Crystal; Space group; Functional; Remark; Result; observed
rhombohedral C60 polymer (carbon); -; r2SCAN+rVV10; -; E_f 0.44 eV/atom; C (diamond, Fd-3m): formation enthalpy = 1.9 kJ/mol
monoclinic NaTlAs2O6; #15; DFT-r2SCAN; -; "principal EFG component Vzz at the As site -19.1 ×10²¹ V/m²; electric field gradient asymmetry η at the arsenic nucleus 0.52; absolute value of the nuclear quadrupole coupling constant of arsenic 144 MHz; highest As NQR frequency 75.1 MHz"; -
YCrO4; I4122; r2SCAN+U; -; "ratio of bulk to shear moduli (K/G) 2.75; compressional wave velocity 6.89 km/s; vt 3.41 km/s; Debye-averaged speed of sound 3.83 km/s; Debye temp. 482 K; minimum lattice contribution to the thermal conductivity 1.4 W m-1 K-1"; -
LuPtAl; Pnma; DFT-r2SCAN; -; "bare intraband plasma frequency ħω_p 3.94 eV; minimum unscreened plasma energy over polarizations 3.15 eV; lowest plasmon frequency 15.56 eV; Q_LSP (−ε′/ε″) at 633 nm 0.16; αs (opaque sample) 41 %; daylight transmission at 10 nm thickness 31 %"; -
tetragonal Y4Al2O; #139; DFT-r2SCAN; metallic, and in good metals electrons carry most of the heat; "carrier thermal conductivity LσT at 300 K calculated with PBEsol 8.3 W m-1 K-1; ratio of bulk to shear moduli (K/G) 1.72; compressional wave velocity 5.49 km/s; vt 3.14 km/s; Debye-averaged speed of sound 3.49 km/s; Debye temp. 360 K; minimum lattice contribution to the thermal conductivity 0.78 W m-1 K-1"; -
Y2AuAl6Ge4; R-3m; DFT-r2SCAN; -; DOS at the Fermi level 0.22 per eV per atom; -
orthorhombic La5Sc; #65; DFT-r2SCAN; -; volume per atom 35.6 Å3/atom; -
monoclinic LaY3Ti4O12; #6; r2SCAN+U shifted to the HSE06 gap; -; "computed absorption onset energy minus bandgap 0.26 eV; absorption threshold for vertical transitions at α = 10 μm⁻¹ 2.49 eV; absorption coefficient at 589 nm from direct transitions 0.033 per μm; maximum theoretical PV efficiency for a 0.5-micrometer-thick absorber (direct absorption only) 14.6 %"; -